When trigonal SrAg₂Se₂ (P3̄m1) is calculated with the study of doping limits (r2SCAN+rVV10, against HSE06's band edges), the n-type doping limit below the conduction-band bottom is 0.25 eV, the p-type doping limit above the valence-band top is 0.12 eV and the lower doping limit is 0.12 eV.
When monoclinic CsSrAsTe₃ (P2₁/c) is calculated with r2SCAN+rVV10, the calculated band gap is 1.1 eV.
When ilmenite-type magnesium metastannate (R3̄) (start: r²SCAN) is calculated with GW (G₀W₀@r2SCAN), the calculated band gap is 5.4 eV. In the lab, MgSnO3 (phase not stated) shows an optical gap of 3.38 eV (film, direct allowed, spray-deposited from 1:1 Mg:Sn solution, annealed at 500 C, Tauc plot).
We ran r2SCAN on orthorhombic ScRhSi₂ (Pnma) and found that its calculated band gap is 0.0 eV.
We ran r2SCAN+rVV10 on CsNa5Bi2 (P3m1) and found that its volume is 36 Å³ per atom.
When the (001) surface of tetragonal manganese orthotitanate (Mn₂TiO₄) (P4₃22) is calculated with r2SCAN+U, the adsorption energy of H on an anion is 0.20 eV.
We ran r2SCAN on Zr3TaZn8 (R3m) and found that its bulk modulus is 125 GPa.
We ran r2SCAN on skutterudite cobalt triphosphide(100) surface (slab: large) and found that its adsorption energy of H by r2SCAN is -1.00 eV, its adsorption energy of S by r2SCAN is -0.929 eV and its adsorption energy of H less that of S by r2SCAN is -0.07 eV.
When orthorhombic ErCoGe₂(131) surface (Cmcm) is calculated with r2SCAN (remark: on (131), next to Co), the barrier to splitting adsorbed H2 in r2SCAN is 0.08 eV and the transition-state energy for splitting H2 in r2SCAN is -0.61 eV.
We ran r2SCAN+rVV10 on triclinic KGaH₄P₄O₁₄ (P1̄) and found that its formation energy is -2.1 eV per atom.
When hexagonal Sc₁₀Ga₃Sb₃ (P6̄2m) is calculated with r2SCAN+rVV10, the elongation of the equilibrium shape is 1, the flatness of the equilibrium shape is 1.23, the share of the equilibrium shape on its main form of face is 37 %, the mean surface energy of the equilibrium shape is 1.43 J/m², the formation energy of a 5 nm particle is -0.580 eV per atom and the sphericity of the equilibrium shape is 0.97.
When hexagonal Sc₂Fe₃Al(101̄3) surface (P6₃/mmc) is calculated with r2SCAN, the surface energy is 1.9 J/m².
When tetragonal Al₂SiTe(101) surface (I4̄2d) is calculated with r2SCAN (remark: may be polar), the surface energy is 0.8 J/m².
We ran r2SCAN on tetragonal KAlSe₂ (I4/mcm) and found that its magnetic moment is 0.0 μB per atom.
We ran r2SCANh on calcium metagermanate perovskite (Pnma) and found that its magnetic moment is 0.0 μB per atom.
When orthorhombic TbSeBr (Pmmn) is calculated with HSE06 (remark: 4f levels left out), the calculated band gap is 3.2 eV.